Computed values

Formula  System  Functional  Remark  Log10 of the rate constant of the reaction from the adsorbed state in s⁻¹ (250 °C)
amorphous Si3N4 with 4.3 NH2 and 4.3 NH per nm², carrying the product of N-H* + Ru(C6H6)(chd) → N-Ru(C6H6)(chd·H)*  reaction Ru(C6H6)(chd·H)* + H2 → RuH(C6H6)(chd·H)* + H* (with that H on an atom that held the fragment), 1.16 nm² supercell, gas pressure 10 Pa  transition-state theory on HSE06-D3(BJ)//r²SCAN+rVV10  not checked against measurements; a lower path may exist; its edge-sharing tetrahedra may be unusually reactive; one patch of a glass that a learned potential made; the precursor's own reaction is doubtful; the slab has a lower form; with estimated vibrations  7.2
non-crystalline SiO2 with 4.1 surface OH groups per square nanometer  reaction O-H* + Ru(chd)(CO)3 → O-Ru(CO)3(chd·H)* (Ru(chd)(CO)3 = tricarbonyl(1,3-cyclohexadiene)ruthenium) at a full inhibitor layer of acetic acid (bound by AcOH + OH* → C2H3O2* + H2O; 3.4 per nm²), 1.45 nm² supercell, gas pressure 10 Pa  transition-state theory on ωB97M-V//r²SCAN+rVV10  not checked against measurements; one patch of a glass that a learned potential made; the slab has a lower form; with estimated vibrations  -18.6